* ZrCu₂Cd [Fm3̄m]: RPBE unit-cell parameter a 6.475 Å